Relaxed structures from a DFT study of atomic O adsorbed on Si-terminated tetragonal WSi2(112) precovered with 14.5 Si per nm²

They can include metastable forms and reference structures, such as a clean host or a free molecule. Learned potentials proposed many of the starting structures, and made any amorphous part.

A slab (OSi78W24), relaxed in rev-vdW-DF2 with the first 48 atoms held:
103
Lattice="12.8777 0 0 -3.2607 9.6582 0 0 0 25" pbc="T T F"
Si 3.079 3.092 6
Si 9.518 3.092 6
Si -0.154 6.311 6
Si 6.285 6.311 6
Si 3.051 9.531 6
Si 9.49 9.531 6
Si 5.51 2.3 6.67
Si 11.949 2.3 6.67
Si 2.276 5.519 6.67
Si 8.715 5.519 6.67
Si -0.957 8.739 6.67
Si 5.482 8.739 6.67
W 1.479 1.485 7.322
W 7.918 1.485 7.322
W 4.685 4.705 7.322
W 11.124 4.705 7.322
W 1.451 7.924 7.322
W 7.89 7.924 7.322
Si 3.887 0.671 7.973
Si 10.326 0.671 7.973
Si 0.654 3.89 7.973
Si 7.093 3.89 7.973
Si 3.86 7.109 7.973
Si 10.299 7.109 7.973
Si 3.085 3.098 8.643
Si 9.524 3.098 8.643
Si -0.148 6.317 8.643
Si 6.29 6.317 8.643
Si 3.057 9.537 8.643
Si 9.496 9.537 8.643
W 5.493 2.283 9.294
W 11.932 2.283 9.294
W 2.26 5.503 9.294
W 8.699 5.503 9.294
W -0.973 8.722 9.294
W 5.465 8.722 9.294
Si 1.462 1.468 9.946
Si 7.901 1.468 9.946
Si 4.668 4.688 9.946
Si 11.107 4.688 9.946
Si 1.435 7.907 9.946
Si 7.874 7.907 9.946
Si 3.893 0.676 10.616
Si 10.332 0.676 10.616
Si 0.66 3.896 10.616
Si 7.099 3.896 10.616
Si 3.866 7.115 10.616
Si 10.304 7.115 10.616
W 9.488 9.529 11.222
W 3.073 3.089 11.325
W 9.517 3.081 11.263
W -0.158 6.328 11.278
W 6.29 6.319 11.324
W 3.043 9.524 11.309
Si 5.507 2.264 11.899
Si 11.922 2.287 11.898
Si 2.267 5.506 11.915
Si 8.721 5.502 11.886
Si -1.023 8.748 11.918
Si 5.471 8.718 11.916
Si 1.427 1.459 12.628
Si 4.687 4.703 12.645
Si 7.961 7.993 12.573
Si 7.912 1.454 12.709
Si 11.107 4.684 12.65
Si 1.432 7.941 12.703
W 10.379 0.693 13.224
W 0.647 3.932 13.18
W 7.142 3.879 13.193
W 10.319 7.094 13.24
W 3.876 0.721 13.266
W 3.863 7.118 13.289
Si -0.188 6.288 13.83
Si 9.581 3.121 13.854
Si 6.338 6.244 13.911
Si 2.972 3.166 14.012
Si 2.976 9.523 14.012
Si -0.49 1.888 14.389
Si 5.418 2.581 14.486
Si 8.719 5.522 14.48
Si 2.094 5.719 14.532
Si -0.916 8.687 14.465
Si 5.371 9.059 14.473
Si 8.871 8.809 14.756
Si 2.672 1.338 15.587
Si -0.296 4.198 15.712
Si 4.798 6.052 15.699
Si 9.721 1.479 15.812
Si 7.783 3.285 15.794
Si 10.826 5.952 15.822
Si 7.21 7.23 16.018
Si 3.489 7.968 16.122
Si 4.78 0.408 16.211
Si 3.727 3.976 16.285
Si 0.555 0.41 16.382
Si -0.903 7.894 16.695
Si 1.648 5.267 16.83
Si 11.866 2.162 16.858
Si 5.631 2.546 16.91
Si 8.63 5.38 16.905
Si 5.601 8.964 16.871
Si 1.455 7.745 17.441
O -1.987 8.954 17.464

A slab (OSi78W24), relaxed in rev-vdW-DF2 with the first 48 atoms held:
103
Lattice="12.8777 0 0 -3.2607 9.6582 0 0 0 25" pbc="T T F"
Si 3.079 3.092 6
Si 9.518 3.092 6
Si -0.154 6.311 6
Si 6.285 6.311 6
Si 3.051 9.531 6
Si 9.49 9.531 6
Si 5.51 2.3 6.67
Si 11.949 2.3 6.67
Si 2.276 5.519 6.67
Si 8.715 5.519 6.67
Si -0.957 8.739 6.67
Si 5.482 8.739 6.67
W 1.479 1.485 7.322
W 7.918 1.485 7.322
W 4.685 4.705 7.322
W 11.124 4.705 7.322
W 1.451 7.924 7.322
W 7.89 7.924 7.322
Si 3.887 0.671 7.973
Si 10.326 0.671 7.973
Si 0.654 3.89 7.973
Si 7.093 3.89 7.973
Si 3.86 7.109 7.973
Si 10.299 7.109 7.973
Si 3.085 3.098 8.643
Si 9.524 3.098 8.643
Si -0.148 6.317 8.643
Si 6.29 6.317 8.643
Si 3.057 9.537 8.643
Si 9.496 9.537 8.643
W 5.493 2.283 9.294
W 11.932 2.283 9.294
W 2.26 5.503 9.294
W 8.699 5.503 9.294
W -0.973 8.722 9.294
W 5.465 8.722 9.294
Si 1.462 1.468 9.946
Si 7.901 1.468 9.946
Si 4.668 4.688 9.946
Si 11.107 4.688 9.946
Si 1.435 7.907 9.946
Si 7.874 7.907 9.946
Si 3.893 0.676 10.616
Si 10.332 0.676 10.616
Si 0.66 3.896 10.616
Si 7.099 3.896 10.616
Si 3.866 7.115 10.616
Si 10.304 7.115 10.616
W 9.489 9.534 11.233
W 3.088 3.091 11.302
W 9.511 3.084 11.262
W -0.156 6.329 11.31
W 6.284 6.318 11.325
W 3.041 9.514 11.314
Si 5.505 2.254 11.897
Si 11.914 2.279 11.909
Si 2.259 5.5 11.91
Si 8.718 5.502 11.888
Si -1.023 8.741 11.932
Si 5.471 8.715 11.919
Si 1.446 1.483 12.574
Si 4.684 4.704 12.622
Si 7.955 8.004 12.563
Si 7.916 1.457 12.696
Si 11.105 4.682 12.661
Si 1.427 7.932 12.695
W 10.356 0.701 13.232
W 0.653 3.904 13.167
W 7.129 3.874 13.19
W 3.86 0.723 13.268
W 3.851 7.111 13.318
W 10.314 7.096 13.265
Si 9.554 3.125 13.85
Si -0.204 6.249 13.91
Si 6.317 6.244 13.915
Si 2.961 3.109 13.972
Si 2.983 9.497 13.975
Si -0.496 1.862 14.442
Si 5.397 2.606 14.493
Si 2.171 5.606 14.499
Si 8.656 5.555 14.47
Si -1.022 8.752 14.481
Si 5.359 9.071 14.485
Si 8.808 8.722 14.787
Si 2.667 1.334 15.632
Si -0.366 4.124 15.66
Si 4.832 6.005 15.725
Si 9.696 1.477 15.792
Si 7.744 3.274 15.779
Si 10.751 5.833 15.863
Si 4.857 0.43 16.044
Si 7.212 7.236 16.031
Si 3.509 7.897 16.138
Si 0.443 0.576 16.21
Si 3.786 3.883 16.262
Si 0.004 7.676 16.319
Si 1.686 5.037 16.733
Si 5.662 2.503 16.944
Si 8.573 5.336 16.891
O -1.38 6.924 16.914
Si 5.587 8.943 16.872
Si 11.729 2.25 16.987
Si 1.838 7.22 17.704

A slab (OSi78W24), relaxed in rev-vdW-DF2 with the first 48 atoms held:
103
Lattice="12.8777 0 0 -3.2607 9.6582 0 0 0 25" pbc="T T F"
Si 3.079 3.092 6
Si 9.518 3.092 6
Si -0.154 6.311 6
Si 6.285 6.311 6
Si 3.051 9.531 6
Si 9.49 9.531 6
Si 5.51 2.3 6.67
Si 11.949 2.3 6.67
Si 2.276 5.519 6.67
Si 8.715 5.519 6.67
Si -0.957 8.739 6.67
Si 5.482 8.739 6.67
W 1.479 1.485 7.322
W 7.918 1.485 7.322
W 4.685 4.705 7.322
W 11.124 4.705 7.322
W 1.451 7.924 7.322
W 7.89 7.924 7.322
Si 3.887 0.671 7.973
Si 10.326 0.671 7.973
Si 0.654 3.89 7.973
Si 7.093 3.89 7.973
Si 3.86 7.109 7.973
Si 10.299 7.109 7.973
Si 3.085 3.098 8.643
Si 9.524 3.098 8.643
Si -0.148 6.317 8.643
Si 6.29 6.317 8.643
Si 3.057 9.537 8.643
Si 9.496 9.537 8.643
W 5.493 2.283 9.294
W 11.932 2.283 9.294
W 2.26 5.503 9.294
W 8.699 5.503 9.294
W -0.973 8.722 9.294
W 5.465 8.722 9.294
Si 1.462 1.468 9.946
Si 7.901 1.468 9.946
Si 4.668 4.688 9.946
Si 11.107 4.688 9.946
Si 1.435 7.907 9.946
Si 7.874 7.907 9.946
Si 3.893 0.676 10.616
Si 10.332 0.676 10.616
Si 0.66 3.896 10.616
Si 7.099 3.896 10.616
Si 3.866 7.115 10.616
Si 10.304 7.115 10.616
W 3.084 3.091 11.333
W 9.519 3.094 11.27
W -0.173 6.319 11.29
W 6.291 6.312 11.324
W 3.051 9.516 11.282
W 9.492 9.527 11.262
Si 5.502 2.265 11.879
Si 11.925 2.289 11.908
Si 2.26 5.492 11.934
Si 8.702 5.517 11.894
Si -1.009 8.724 11.921
Si 5.478 8.714 11.9
Si 1.453 1.459 12.63
Si 4.671 4.691 12.645
Si 7.946 7.991 12.565
Si 7.931 1.458 12.65
Si 11.107 4.709 12.659
Si 1.422 7.934 12.669
W 3.908 0.687 13.225
W 10.355 0.7 13.246
W 0.637 3.914 13.236
W 7.118 3.862 13.197
W 3.848 7.121 13.264
W 10.306 7.133 13.366
Si 9.527 3.08 13.846
Si -0.216 6.335 13.833
Si 6.311 6.217 13.919
Si 3.038 9.542 13.878
Si 2.955 2.978 13.985
Si -0.472 1.82 14.415
Si 8.832 5.359 14.414
Si 5.425 2.453 14.465
Si 5.404 8.994 14.464
Si -1.227 9.098 14.533
Si 1.996 5.904 14.562
Si 8.591 8.614 14.875
Si -0.562 4.072 15.641
Si 4.652 6.084 15.629
Si 4.534 0.347 15.769
Si 9.55 1.457 15.813
Si 7.591 3.085 15.792
Si -1.968 6.066 15.937
Si 3.284 8.092 16.004
Si 3.878 3.849 16.064
Si 6.926 7.234 16.091
Si 0.094 0.512 16.33
Si 1.626 4.574 16.575
Si 8.276 5.313 16.659
Si -0.503 7.673 16.819
Si 2.344 0.244 16.942
Si 5.528 2.265 16.924
Si 5.393 8.976 16.884
Si 11.497 2.262 17.037
Si 1.637 6.83 17.13
O 9.807 5.772 17.214

A slab (OSi78W24), relaxed in rev-vdW-DF2 with the first 48 atoms held:
103
Lattice="12.8777 0 0 -3.2607 9.6582 0 0 0 25" pbc="T T F"
Si 3.079 3.092 6
Si 9.518 3.092 6
Si -0.154 6.311 6
Si 6.285 6.311 6
Si 3.051 9.531 6
Si 9.49 9.531 6
Si 5.51 2.3 6.67
Si 11.949 2.3 6.67
Si 2.276 5.519 6.67
Si 8.715 5.519 6.67
Si -0.957 8.739 6.67
Si 5.482 8.739 6.67
W 1.479 1.485 7.322
W 7.918 1.485 7.322
W 4.685 4.705 7.322
W 11.124 4.705 7.322
W 1.451 7.924 7.322
W 7.89 7.924 7.322
Si 3.887 0.671 7.973
Si 10.326 0.671 7.973
Si 0.654 3.89 7.973
Si 7.093 3.89 7.973
Si 3.86 7.109 7.973
Si 10.299 7.109 7.973
Si 3.085 3.098 8.643
Si 9.524 3.098 8.643
Si -0.148 6.317 8.643
Si 6.29 6.317 8.643
Si 3.057 9.537 8.643
Si 9.496 9.537 8.643
W 5.493 2.283 9.294
W 11.932 2.283 9.294
W 2.26 5.503 9.294
W 8.699 5.503 9.294
W -0.973 8.722 9.294
W 5.465 8.722 9.294
Si 1.462 1.468 9.946
Si 7.901 1.468 9.946
Si 4.668 4.688 9.946
Si 11.107 4.688 9.946
Si 1.435 7.907 9.946
Si 7.874 7.907 9.946
Si 3.893 0.676 10.616
Si 10.332 0.676 10.616
Si 0.66 3.896 10.616
Si 7.099 3.896 10.616
Si 3.866 7.115 10.616
Si 10.304 7.115 10.616
W 9.486 9.532 11.234
W 3.085 3.091 11.323
W 9.513 3.082 11.258
W -0.157 6.322 11.268
W 6.28 6.318 11.336
W 3.046 9.515 11.31
Si 5.516 2.258 11.899
Si 11.933 2.272 11.915
Si 2.257 5.499 11.917
Si 8.706 5.512 11.894
Si -1.031 8.747 11.933
Si 5.472 8.718 11.921
Si 1.439 1.458 12.602
Si 4.696 4.709 12.623
Si 11.107 4.68 12.629
Si 7.957 7.989 12.568
Si 7.924 1.462 12.733
Si 1.43 7.934 12.678
W 3.869 0.706 13.249
W 0.647 3.912 13.198
W 7.143 3.872 13.206
W 10.324 7.09 13.241
W 10.367 0.714 13.252
W 3.841 7.115 13.315
Si 9.587 3.111 13.803
Si -0.205 6.245 13.804
Si 2.968 3.072 13.942
Si 6.335 6.222 13.97
Si 3.024 9.518 13.963
Si -0.477 1.815 14.473
Si 5.408 2.588 14.488
Si 8.823 5.416 14.493
Si -0.79 8.534 14.524
Si 5.403 8.998 14.491
Si 2.059 5.717 14.588
Si 8.899 8.759 14.746
Si 2.712 1.238 15.567
Si -0.5 4.098 15.648
Si 4.709 5.933 15.666
Si 9.852 1.208 15.88
Si 7.537 3.511 15.875
Si -2.025 6.097 15.851
Si 4.969 0.474 15.998
Si 7.29 7.284 15.978
Si 3.509 7.888 16.11
Si 3.682 3.815 16.156
Si 0.56 0.484 16.305
O 8.612 2.284 16.262
Si 1.359 7.001 16.748
Si 1.527 4.702 16.843
Si 8.611 5.495 16.939
Si -0.83 8.045 16.888
Si 5.654 8.814 16.912
Si 11.823 2.128 16.995
Si 5.553 2.606 16.989

A slab (Si78W24), relaxed in rev-vdW-DF2 with the first 48 atoms held:
102
Lattice="12.8777 0 0 -3.2607 9.6582 0 0 0 25" pbc="T T F"
Si 3.079 3.092 6
Si 9.518 3.092 6
Si -0.154 6.311 6
Si 6.285 6.311 6
Si 3.051 9.531 6
Si 9.49 9.531 6
Si 5.51 2.3 6.67
Si 11.949 2.3 6.67
Si 2.276 5.519 6.67
Si 8.715 5.519 6.67
Si -0.957 8.739 6.67
Si 5.482 8.739 6.67
W 1.479 1.485 7.322
W 7.918 1.485 7.322
W 4.685 4.705 7.322
W 11.124 4.705 7.322
W 1.451 7.924 7.322
W 7.89 7.924 7.322
Si 3.887 0.671 7.973
Si 10.326 0.671 7.973
Si 0.654 3.89 7.973
Si 7.093 3.89 7.973
Si 3.86 7.109 7.973
Si 10.299 7.109 7.973
Si 3.085 3.098 8.643
Si 9.524 3.098 8.643
Si -0.148 6.317 8.643
Si 6.29 6.317 8.643
Si 3.057 9.537 8.643
Si 9.496 9.537 8.643
W 5.493 2.283 9.294
W 11.932 2.283 9.294
W 2.26 5.503 9.294
W 8.699 5.503 9.294
W -0.973 8.722 9.294
W 5.465 8.722 9.294
Si 1.462 1.468 9.946
Si 7.901 1.468 9.946
Si 4.668 4.688 9.946
Si 11.107 4.688 9.946
Si 1.435 7.907 9.946
Si 7.874 7.907 9.946
Si 3.893 0.676 10.616
Si 10.332 0.676 10.616
Si 0.66 3.896 10.616
Si 7.099 3.896 10.616
Si 3.866 7.115 10.616
Si 10.304 7.115 10.616
W 9.49 9.535 11.23
W 3.086 3.095 11.3
W 9.51 3.078 11.255
W -0.152 6.332 11.319
W 6.284 6.316 11.322
W 3.041 9.513 11.318
Si 5.502 2.256 11.9
Si 11.917 2.276 11.907
Si 2.262 5.505 11.914
Si 8.718 5.495 11.886
Si -1.016 8.741 11.945
Si 5.469 8.712 11.919
Si 1.447 1.49 12.572
Si 4.69 4.699 12.628
Si 7.952 7.998 12.551
Si 7.913 1.454 12.699
Si 11.099 4.668 12.655
Si 1.435 7.95 12.692
W 10.36 0.695 13.229
W 0.655 3.915 13.178
W 7.133 3.872 13.195
W 10.304 7.09 13.238
W 3.857 0.731 13.269
W 3.859 7.105 13.323
Si 9.562 3.113 13.845
Si 6.339 6.247 13.917
Si -0.194 6.256 13.89
Si 2.976 3.106 13.972
Si 2.966 9.498 14.004
Si -0.508 1.89 14.446
Si 5.417 2.578 14.499
Si 2.241 5.535 14.517
Si 8.695 5.522 14.47
Si -1.162 8.848 14.492
Si 5.361 9.066 14.484
Si 8.799 8.724 14.765
Si 2.716 1.377 15.68
Si -0.368 4.138 15.673
Si 4.872 5.979 15.741
Si 9.708 1.464 15.793
Si 7.786 3.283 15.796
Si 10.86 5.948 15.752
Si 7.226 7.244 16.04
Si 4.849 0.368 16.125
Si -0.147 7.453 16.076
Si 3.542 7.864 16.097
Si 0.48 0.576 16.183
Si 3.784 3.886 16.295
Si 1.693 5.094 16.783
Si 5.68 2.492 16.937
Si 8.677 5.401 16.891
Si 5.591 8.947 16.874
Si 11.745 2.24 16.983
Si 1.702 7.425 17.56
